At the r2SCAN level, B2 CuZn (remark: not checked against measurements) shows a squared intraband plasma frequency in energy units, ħ²ω_p² of 97.5 eV².
At the r²SCAN + Boltzmann transport with a constant mean free path level, Ga (Cmce) (r2SCAN structure, axes a < c < b) (remark: this method missed its lab check; the bands' parts of the mean Hall coefficient nearly cancel, so unequal scattering could change even its sign; so anisotropic that a polycrystal's value can lie far from the mean) shows a single-band carrier concentration at 295 K from the absolute value of the mean RH of 11.9 ×10²² cm⁻³ and a 295 K Hall mobility per nm of MFP of 0.275 cm² V⁻¹ s⁻¹.
At the r²SCAN ΔSCF level, an O atom (neighbours Ga at 1.81 Å (which has 4 O), Ga at 1.86 Å (3 O), In at 2.14 Å (6 O); 3.06 Å from the defect) at an O vacancy (charge 0; the missing O was bonded to 1 Ga and 2 Zn; nearest metals Ga at 1.4 Å, Zn at 1.8 Å, Ga at 2.9 Å, Zn at 3.1 Å and Ga at 3.8 Å) in amorphous InGaZnO4 of low density (5.53 g/cm³) (remark: not checked against measurements; a learned potential made the glass) shows an O 1s core-level shift (CLS) from the mean O binding energy in the pristine film of -0.34 eV.
At the ωB97M(2) with measured sublimation enthalpies and rev-vdW-DF2's formation energy of the solid level, the reaction Al(CH3CH(CH2)CH3)3(g) + Ir(CH2CHCH2)3(g) → IrAl(s) + 7 CH3CCH(g) + 7 H2(g) (remark: the same calculation in ωB97M-V missed its lab check) shows a reaction enthalpy at 298 K of 12.71 eV.
According to DD-r²SCAN, N on O's site in Cu2O (Pn-3m) (in its lowest form at each charge) (remark: the supercell may bias an open shell's anisotropy; not checked against measurements) has a lowest eigenvalue of the elastic dipole tensor in charge state +1, with the Fermi level at the VBM (positive for lattice expansion) of -2.0 eV, a middle eigenvalue of the elastic dipole tensor, charge state +1, EF at the valence band maximum (positive for lattice expansion) of -1.8 eV and a maximum eigenvalue of the elastic dipole tensor Pij for q = +1 and EF = E_VBM (positive = expansive) of 0.4 eV.
According to transition-state theory on RPBE//r²SCAN+rVV10, the etch step CH3F(g) → CH3 (on 1 O) + F (on 1 Ir) (CH3F breaking its C-F bond) on clean IrO2(110) slab (1.20 nm^2 surface supercell) (remark: not checked against measurements; a lower path may exist; a structure isn't fully relaxed) has a log10 of the reaction rate per free site (s⁻¹) from the gas at 1 Torr and 250 °C of -7.7, a log10 of the reaction rate per free site (s⁻¹) from the gas at 1 Torr and 600 °C of -3.4, a log10 k (k in s⁻¹) at 25 °C, starting from the adsorbed state of -7.3 and a log10 k (k in s⁻¹) at 250 °C, starting from the adsorbed state of 1.4.
According to RPBE, the vacancy-mediated Al self-diffusion jump in AlPd (P213) (jump vector (-0.19, 0.31, 0.5) in fractional coordinates, jump length 3.01 Å) (remark: not checked against measurements) has a forward hop barrier of 0.91 eV.
According to B3LYP-D4/C-PCM, the first transition state in the aqueous cleavage of the Si-Cl bond of Si(SiH3)3-Cl (a cluster model of silicon after a halogen's etch) by NH3 (3 further explicit waters, etchant at 1 mol/L, associative path; at this point: Si-N forms) has an internuclear distance of the scissile Si–Cl bond to the leaving group of 2.168 Å, an absolute value of the imaginary frequency of 95 cm⁻¹, a forming Si–N bond distance of 3.071 Å and an angle of the bond being formed to the leaving-group bond of 172 degrees.
At the a mean-field microkinetic model on optB88-vdW//rev-vdW-DF2 (worse than guessing on published processes) level, thermal ALD of CoSi2 on Si-terminated CoSi2(111) from Co(Me-amd)2, then SiH3Cl (doses: 10 Pa for 2 s then 100 Pa for 10 s, with 5 s purges, Me-amd: N,N'-dimethylacetamidinate) (remark: this model missed its lab check; growth from the precursor alone may be false; the precursor already loosens a ligand as it lands; the model has no sink for the precursor's carbon, so any that stays limits growth; no sign that the precursor is stable; some by-products' volatility is assumed; saturation is unsure, as dense layers rebuild the surface; a dose's limit may be the assumed depth at some temperatures) shows a highest temperature of the ALD window, scanned from 50 to 400 °C of 325 °C.
At the r²SCAN-D4/SMD//B3LYP-D4 with 12 explicit outer waters level, the formation of [Ta(NO3)(OH)4(H2O)] from [TaO(OH)3(H2O)2], NO3⁻ and H⁺ in aqueous solution with release of H2O (ligand, in any protonation state: nitrate) (remark: not checked against measurements, and ωB97M-V/SMD's mean absolute error on binding constants is 1.8 log units) shows a log K at 25 °C of 2.6.
At the BEEF-vdW on rev-vdW-DF2 geometries level, an ordered monolayer of the thiol C2H6S (R-SH → RS* + ½ H2, R = ethyl) on clean Ni(111) (surface density 3.85 molecules per nm², 1 in each cell) (remark: this kind of calculation missed its lab check; such changes were mostly too negative) shows a change in work function after coating (Δφ) of -1.75 eV.
According to optB88-vdW//rev-vdW-DF2, the dissociation of cyclo[CH2CH2CH2CH2CH2CH2]* into cyclo[CH2CH2CH2CH2CH2CH]* and H* on the Si-terminated (112) surface of tetragonal WSi2 (remark: not checked against measurements) has an energy change of the surface reaction, each species adsorbed on its own of -0.84 eV.
At the PBEsol ΔSCF on r²SCAN geometries level, a Ti atom (bonded to 1 O at 2.00 Å and 6 N at 2.12 to 2.23 Å; bonded to the added O; 2.5 Å into the electrode from the electrode's outer plane that the polarization points away from) at interstitial O (2.6 Å into the electrode from the electrode's outer plane that the polarization points towards) in a stack of orthorhombic Hf0.5Zr0.5O2 sandwiched between two TiN(111) electrodes with 5.6 extra O/nm² (remark: atoms' shifts narrowly missed their lab check; one small model of the interface; the oxide has a head-to-head domain wall) shows a ΔEB(Ti 2p) relative to the same atom in the defect-free system of 0.37 eV, a Ti 2p binding-energy shift excluding final-state screening, vs. the same atom with no defect of 0.42 eV and a final-state contribution to the Ti 2p core-level shift relative to the same atom without the defect of -0.05 eV.
At the r²SCAN ΔSCF on r²SCAN+rVV10 geometries level, a C atom (bonded to 3 H and C; one of 3 alike) of intact adsorbed tBuNH2 on clean Si(100)-p(2×2) surface with asymmetric dimers (adsorbed at an areal density of 0.85/nm²) shows a BE(C 1s) relative to E_vac of the surface prior to adsorption (single-line experimental calibration) of 290.25 eV.
At the r²SCAN+rVV10 with PBEsol's Born charges and ε∞ level, perovskite PbSnO3 (stress-free, space group R3c, pseudocubic axes a ≤ b ≤ c, single domain at 0 K and fixed strain) (remark: not checked against measurements; the cell is polar, so this may be a frozen ferroelectric's response) shows a secant permittivity along c between ±1 MV/cm of 74.9, a change in c-axis polarization on applying 1 MV/cm along c with the stiffer polarity of 5.04 μC/cm², a stored energy per unit volume at 1 MV/cm applied along c in the stiffer sense of 2.42 J/cm³, a field-induced polarization at 1 MV/cm along c (softer field polarity) of 8.06 μC/cm² and an electrostatic energy density stored under a field of 1 MV/cm applied in the softer sense of the c axis of 4.59 J/cm³.
At the HSE06 + Boltzmann transport with a constant mean free path level, CGeV3 (Cmcm) (after r2SCAN structural relaxation, unit cell with a < c < b) (remark: the same calculation in r2SCAN missed its lab check; so anisotropic that a polycrystal's value can lie far from the mean) shows an ordinary low-field Hall coefficient RH for B ∥ a at 295 K (negative for electrons) of -0.746 ×10⁻¹⁰ m³/C, an ordinary low-field Hall coefficient RH for B ∥ b at 295 K (negative for electrons) of -0.012 ×10⁻¹⁰ m³/C, a low-field ordinary Hall coefficient RH at 295 K for B ∥ c of -9.03 ×10⁻¹⁰ m³/C and a direction-averaged ordinary low-field Hall coefficient RH at 295 K (negative for electrons) of -3.26 ×10⁻¹⁰ m³/C.
At the PBEsol on r²SCAN geometries level, Ru on Ti's site in Ti5Si3 (P63/mcm) (the lowest of the inequivalent sites, rich limits set by the pure elements or spontaneous vacancies, ignoring other compounds) (remark: not checked against measurements) shows a heat of solution of bulk ruthenium at the Ti-rich limit of -0.03 eV and a heat of solution of bulk ruthenium at the Si-rich limit of -1.37 eV.
According to HSE06 on r²SCAN geometries, an In atom (neighbours O at 2.03, 2.08, 2.08 and 2.08 Å; nearest metal Zn at 3.02 Å; 2.51 Å from the defect) at an O vacancy holding one H (charge 0; as H on metal; the missing O was bonded to 3 In and 1 Ga; nearest metals In at 1.8 Å, In at 1.9 Å, In at 2.5 Å, In at 3.3 Å and In at 3.4 Å) in amorphous In-Ga-Zn oxide (In:Ga:Zn = 4:1:1) (remark: not checked against measurements; a learned potential made the glass; it may ionize in a larger cell; this method's Ga and In couplings were 30 to 70% too small in two measured radicals; the isotropic part lacks core polarization; this form is never the stable one in HSE06) has a ¹¹⁵In isotropic hyperfine coupling constant of 47.1 MHz, a principal value of A(¹¹⁵In) with the smallest magnitude of 45.0 MHz, a second-strongest principal hyperfine coupling to the indium-115 nucleus of 46.3 MHz and a largest-magnitude principal value of the ¹¹⁵In hyperfine tensor of 50.1 MHz.
At the HSE06-D3(BJ)//r²SCAN+rVV10 level, the reaction O-H* + Hf(MeCp)2Me(OMe) → O-Hf(MeCp)2Me* + MeOH (Hf(MeCp)2Me(OMe) = methoxo(methyl)bis(methylcyclopentadienyl)hafnium) on amorphous MoO3 with 4.1 OH per nm² (a model of molybdenum's native oxide) (1.46 nm² cell) (remark: r2SCAN+rVV10 missed its lab check on barriers; a lower, reacted state exists; an electron probably moves on adsorption; from a constrained structure, not a true saddle; one patch of a glass that a learned potential made) shows an activation barrier from the adsorbed state of 0.10 eV.
According to r²SCAN+rVV10, a (110) slab in vacuum with 12 cation layers cleaved from bulk rock-salt MgO (space group Fm-3m) (nothing adsorbed on either face) (remark: not checked against measurements) has a mean d(M–O_4c) at the surface of 2.05 Å and a mean QTAIM charge of surface O with 4 nearest-neighbour cations of -1.64 e.
According to r²SCAN+rVV10//rev-vdW-DF2, the surface reaction Mo(HBr)(NH2)Br3(ads) → Mo(NH2)Br3(ads) + HBr(ads) on Mo/N-terminated β-Mo2N(001) (remark: the same calculation in rev-vdW-DF2 missed its lab check; may include the slab's own magnetism) has a barrier height from the adsorbed reactant to the transition state of 0.22 eV.
At the r2SCAN level, an O atom (bonded to 1 In and 2 Ga; 3.98 Å from the defect) at an O vacancy holding one H (charge -1; as H on metal; the missing O was bonded to 1 In, 2 Ga and 1 Zn; nearest metals Ga at 1.6 Å, In at 1.8 Å, Ga at 2.1 Å, Zn at 2.6 Å and Zn at 3.6 Å) in amorphous oxide with a metal composition of In:Ga:Zn = 1:2:1 (remark: not checked against measurements; a learned potential made the glass; metals trap two of the electrons, and in HSE06 such forms are almost never as stable as charge +1; without the cell's charged background, about 0.2 eV higher per unit of positive charge; with the core hole its sign may differ) shows a ΔEB(O 1s, initial state) with respect to the pristine-film O average of 0.00 eV and an initial-state contribution to the O 1s binding energy shift, referenced to the same atom with no defect present of 0.19 eV.
At the r²SCAN+rVV10 level, the band of the antisymmetric deformation of GeH3 bonded to Ge (2 modes per cell) at the reacting site after the step GeH4(g) → GeH3* + H* (at two bonded surface atoms (bare Ge and bare Ge)) on Ge(110) slab with H atoms on the remaining surface sites (supercell cross-section 1.4 nm²) (remark: the product may have lower forms) shows a lowest harmonic frequency in the band of 871 cm⁻¹ and a highest harmonic frequency in the band of 875 cm⁻¹.
At the r2SCAN level, a P dopant on a N site (PN) in Al7InN8 (Cm) (ordered compound, not a random alloy, Wyckoff site 2a, 4 × Al at d_avg = 1.94 Å) shows an unpaired electron number in the q = +6 state of 0.0, an unpaired electron number in the q = +4 state of 0.0, an unpaired electron number in the q = +3 state of 1, an unpaired electron number in the q = +2 state of 0.0, an unpaired electron number in the q = +1 state of 1 and an unpaired electron number in the q = 0 state of 0.0.